First-principles data

- GaPt2YCa (Imm2): r2SCAN-L density of states within about 0.2 eV of the Fermi level 0.642 states/eV per atom
- V7Rh (Im-3m): LDA volume 13 Å³/atom
- CdBa2Se2F2 (P-4m2), sheared by +2.4% between the [100] and [001] axes: HSE06 onset of strong absorption (10 per μm) 3.887 eV, reflectance at 589 nm 13.90 %, refractive index at 589 nm 2.189, extinction coefficient at 589 nm 0.000, refractive index at 193 nm 2.213, extinction coefficient at 193 nm 1.525
- Rb2PuO2Cl4 (C2/m): HSE06 net moment 0.2 μB/atom
- C22Cl14 (C2/m): PBEsol+D3(BJ) mean electron mass 1.44 m_e
- V2NiCoSb4 (P-31m): r2SCAN energy of formation 0.0 eV/atom
- BiZnP (P3m1): MACE-MPA-0 (machine-learned potential) volume 22 Å³/atom
- B2Al5As4Sb3 (R3m): PET-OMat-S (machine-learned potential) shear modulus (Hill average) 35.42 GPa, Young's modulus (Hill average) 89.90 GPa, elastic constant C11 105.2 GPa, elastic constant C12 39.47 GPa, elastic constant C13 38.47 GPa, elastic constant C33 146.1 GPa
- VTi3N4 (Cmmm), -0.75% equibiaxial strain in (001): rSCAN density of states within about 0.2 eV of the Fermi level 0.468 states/eV per atom
- C4H8N2O2Te (P-1): r2SCAN+D3(BJ) hole mass (harmonic mean over directions) 2.209 m_e
- Pd4InGa5 (Cm), +4.5% shear strain between [010] and [100]: r2SCAN density of states within about 0.2 eV of the Fermi level 0.262 states/eV per atom, energy relative to the unstrained cell 4.554 meV/atom, shear stress 1.941 GPa
- C18Br6 (Fdd2), at 1.5 GPa: r2SCAN+D3(BJ) lowest optical phonon at the zone centre (negative if imaginary) 19.48 cm⁻¹
- NiAs-type AlP (P63/mmc), -2.25% biaxial strain in the (11-20) plane: r2SCAN strain normal to the (11-20) plane 1.680 %
- MoVB (Cmcm), in the TaMoB lattice: PBEsol density of states within about 0.2 eV of the Fermi level 0.501 states/eV per atom
- C6H14N4O6 (P21/c), +1.5% biaxial strain in the (100) plane: rVV10 energy relative to the unstrained cell 0.304 meV/atom, mean in-plane stress, positive in tension 0.339 GPa
- BiOF (bismuth oxide fluoride) (P3m1): r2SCAN+D3(BJ) hole mass (harmonic mean over directions) 1.570 m_e, median energy of the optical transitions 6.290 eV